First-principles data

1. bare Mo(110), reaction Mo(MeCp)(CO)2(NO) → O* + C8H7MoNO2* (Mo(MeCp)(CO)2(NO) = dicarbonyl(methylcyclopentadienyl)(nitrosyl)molybdenum) at a full inhibitor layer of acetic acid (bound by AcOH → C2H3O* + O* + ½ H2; 3.9 per nm²), less one molecule per cell,, 1.54 nm² cell, gas at 10 Pa: transition-state theory on rev-vdW-DF2//r2SCAN+rVV10 (remark: not checked against measurements; an unconfirmed saddle; with estimated vibrations) log10 of the reverse rate constant in s⁻¹ (250 °C) -4.3, log10 of the reaction probability per collision (250 °C) 0.0